Computed values

N–Si pair in polar HfO2 with N on a 3-fold site for Δμ(O) = −1.8 eV by VASP (HSE06 single points, Freysoldt) -> relaxation energy of the first electron 1.53 eV, optical depth of the first electron 2.31 eV, correlation energy U 0.424 eV
Cl on a fourfold site next to Sn and Ga in Y2O3 at a relative chemical potential Δμ(O) of −4 eV by VASP (PBEsol, Makov-Payne) -> relaxation energy of the first electron 1.08 eV, optical depth of the first electron 2.73 eV, correlation energy U -0.346 eV
threefold vacancy beside Si and Sr in ZrO2 at Δμ(O) = −3 eV by VASP (PBEsol, Makov-Payne) -> relaxation energy of the first electron 1.17 eV, optical depth of the first electron 1.34 eV, correlation energy U -0.563 eV, binding energy 2.63 eV